4H-SiC (space group P63mc, No. 186), substitutional chlorine impurity at the carbon site neighboring a substitutional vanadium impurity at the silicon site, 4H polytype, charge -1, spin 3/2, on the hexagonal site of C and the hexagonal site of Si, about Cs symmetry, nucleus: Si with 4 C at 1.84 to 1.91 Å, 2.78 Å from the atom with the most spin by HSE (remark: the isotropic part lacks core polarization) -> ²⁹Si principal hyperfine coupling constant (smallest in magnitude) -7.86 MHz, ²⁹Si hyperfine parameter A_2 (principal values ordered by magnitude) -9.66 MHz, ²⁹Si HF tensor principal value A_ii (largest in magnitude) -10.5 MHz
β-Si3N4, antisite silicon on the nitrogen sublattice neighboring antisite silicon on the nitrogen sublattice, charge -1, spin 1/2, on the N site with 3 Si at a mean 1.73 Å and the N site with 3 Si at a mean 1.73 Å, about C1 symmetry, nucleus: Si with 4 N at 1.73 to 1.74 Å, 5.29 Å from the atom with the most spin by HSE (remark: this charge is never the stable one; the isotropic part lacks core polarization) -> ²⁹Si principal hyperfine coupling constant (smallest in magnitude) -30.2 MHz, ²⁹Si hyperfine parameter A_2 (principal values ordered by magnitude) -30.3 MHz, ²⁹Si HF tensor principal value A_ii (largest in magnitude) -35.4 MHz